r²SCAN+rVV10 predicts that Cs2Ni3Se4 (Fmmm) has a hole mass (along b) of 1.1 m_e and a hole mass (along a) of 1.1 m_e.

DFT-r2SCAN predicts that CaLa5Ir4 (C2/m) has a colour CIELAB (L*) of 75, a colour CIELAB (a*) of -1, a colour CIELAB (b*) of -1 and a colour CIELAB (C*) of 1.

r²SCAN+rVV10 gives Sc3ZrBi4 (Cmmm) a theoretical band gap with spin-orbit coupling of 0.00 eV.

r²SCAN+rVV10 shifted to the HSE06 gap gives ordered Cs0.5Na2.5Sb (Immm) a refractive index at 589 nm (along a) of 3.18, a refractive index at 589 nm (along b) of 2.87 and a refractive index at 589 nm (along c) of 3.16.

DFT-r2SCAN predicts that Rb2AuF4 (P4/mmm) has an electrons per atom (filled shells, Rb 4p) of 6.0, a band centre from the valence band top (filled shells, Rb 4p) of -9.60 eV, an electrons per atom (filled shells, Au 5d) of 9.1, a band centre from the valence band top (filled shells, Au 5d) of -3.44 eV, an electrons per atom (filled shells, F 2p) of 5.7 and a band centre from the valence band top (filled shells, F 2p) of -3.82 eV.

r²SCAN+rVV10 predicts that Ba6Ag2AuI3 (C2/m) has a nearest neighbours (Ba–Au) of 3.25 Å, a nearest neighbours (Ba–Ag) of 3.31 Å and a nearest neighbours (Ba–I) of 3.67 Å.

DFT-r2SCAN gives the 99Ru Mössbauer parameters of half-Heusler VRuSb an isomer shift against Ru metal (Ru) of -0.16 mm/s and a quadrupole coupling (Ru) of 0.00 mm/s.

r²SCAN with spin–orbit coupling predicts that Li2SiF6 (P4_2/mnm) has a valence spin splitting of 0.00 meV, a valence spin splitting coefficient α of 0.00 eV Å, a conduction spin splitting of 0.00 meV and a conduction spin splitting coefficient α of 0.00 eV Å.

r²SCAN+rVV10 predicts that KPd2Sb2 (C2/m) has a mean Bader charge (K) of 0.76 e, a mean Bader charge (Pd) of -0.49 e and a mean Bader charge (Sb) of 0.11 e.

DFT-r2SCAN gives Rh4PdB2 (Ima2) a resistivity times mean free path along worst axis of 15.3 ×10⁻¹⁶ Ω m² and a spin polarisation of current of 16 %.

r²SCAN+rVV10 gives Cd2AuGaTe4 (I-42m) a volume of 32.0 Å³ per atom.

DFT-r2SCAN gives the 99Ru Mössbauer parameters of La2RuPd3Ge4 (P-4m2) an isomer shift against Ru metal (Ru) of -0.47 mm/s, a quadrupole coupling (Ru) of -0.22 mm/s, a field gradient Vzz (Ru) of -2.78 ×10²¹ V/m² and a field gradient's asymmetry (Ru) of 0.00.

r²SCAN+rVV10 predicts that CsBiCuTe3 (P2_1/m) has a quadrupole coupling size (Bi) of 43.2 MHz, a highest NQR line (Bi) of 7.15 MHz, a field gradient Vzz (Cu) of 4.18 ×10²¹ V/m², a field gradient's asymmetry (Cu) of 0.46, a quadrupole coupling size (Cu) of 22.2 MHz and a highest NQR line (Cu) of 11.5 MHz.

DFT-r2SCAN gives Ti2PdZn3 (Fmmm) a resistivity times mean free path along worst axis of 30.5 ×10⁻¹⁶ Ω m².

DFT-r2SCAN gives Zr5Ga2Bi (I4/mcm) a unscreened plasma energy of free electrons of 2.52 eV, a least unscreened plasma energy over polarisations of 2.24 eV, a lowest plasmon of 16.36 eV, a sunlight absorbed by an opaque piece of 49 %, a daylight through a 10 nm film of 32 % and a width of hyperbolic range of 0.00 eV.

DFT-r2SCAN predicts that ThPaNi2As2 (P-3m1) has a reflectance (450 nm) of 43 %, a reflectance (550 nm) of 47 %, a reflectance (633 nm) of 45 % and a reflectance (650 nm) of 46 %.

DFT-r2SCAN predicts that Pb2B2S5 (P4_12_12) has an energy above hull of 0.0 meV/atom, a cohesive energy of 4.25 eV/atom, a density of 5.37 g/cm³ and a formation energy with spin-orbit coupling of -0.551 eV/atom. In experiments on Pb2B2S5 (tetragonal), the density is 5.4 g/cm³ (directly measured, not X-ray).

r²SCAN+rVV10 predicts that C12H14AgF6N6P (C2/c) has a mean electron mass of 5.10 electron masses.

r²SCAN+U gives MnSO3 (R-3) a distance to the next valence band of its spin of 0.00 eV.

r²SCAN+U predicts that KCr3O5 (C2/m) has a magnetisation of 0.34 T.

r²SCAN+rVV10 predicts that Ta2NbTe6 (C2/m) has a nearest neighbours (Ta–Te) of 2.67 Å and a nearest neighbours (Nb–Te) of 2.83 Å.

DFT-r2SCAN predicts that SrMgAl2 (Cmcm) has a unscreened plasma energy of free electrons of 3.69 eV, a least unscreened plasma energy over polarisations of 3.50 eV, a lowest plasmon of 11.75 eV, a plasmonic quality −ε1/ε2 at 633 nm of 0.29, a sunlight absorbed by an opaque piece of 37 % and a daylight through a 10 nm film of 22 %.

r²SCAN+rVV10 predicts that BaYTe2F (P4/mmm) has a volume of 31.4 Å³ per atom.

r²SCAN+U gives CuNiV4O12 (C2) a theoretical band gap of 1.93 eV.

r²SCAN+rVV10 gives C16H20CuN4O6 (P-1) a distance to the next valence band of its spin of 0.15 eV and a distance to the valence top of the other spin of 0.14 eV.

r²SCAN+rVV10 gives Na3Pm2BiSe6 (C2/m) (remark: 4f levels left out) a theoretical band gap of 2.62 eV.

DFT-r2SCAN predicts that Y3NiZn3Ge2 (P-62m) has an interband ε2 (0.5 eV) of 23, an interband ε2 (0.75 eV) of 26, an interband ε2 (1 eV) of 26, an interband ε2 (1.25 eV) of 23, an interband ε2 (1.5 eV) of 22 and an interband ε2 (2 eV) of 19.

r²SCAN with spin–orbit coupling predicts that K3AsS3 (P2_13) has a valence spin splitting of 6 meV and a conduction spin splitting of 10 meV.

DFT-r2SCAN predicts that Co2VIn (P4/mmm) has an electrons per atom (filled shells, Co 3d) of 7.8, a band centre from the Fermi level (filled shells, Co 3d) of -2.61 eV, an electrons per atom (filled shells, V 3d) of 3.9, a band centre from the Fermi level (filled shells, V 3d) of -2.51 eV, an electrons per atom (filled shells, In 5s) of 1.1 and a band centre from the Fermi level (filled shells, In 5s) of -6.96 eV.

GW (G0W0 from r²SCAN) predicts that NbSiO4 (I4_1/amd) has a theoretical least direct gap of 2.72 eV, a theoretical band gap with spin-orbit coupling of 2.33 eV, a quasiparticle weight at valence top of 0.76 and a quasiparticle weight at conduction bottom of 0.76.

DFT-r2SCAN predicts that Cu2AuGeS4 (I-42m) has a bulk modulus of 83 GPa.

DFT-r2SCAN predicts that La4FeZn (C2/c) has an elastic constant (C44) of 13.6 GPa, an elastic constant (C55) of 15.6 GPa, an elastic constant (C66) of 7.8 GPa, an elastic constant (C15) of 6.5 GPa, an elastic constant (C25) of -1.1 GPa and an elastic constant (C35) of -2.7 GPa.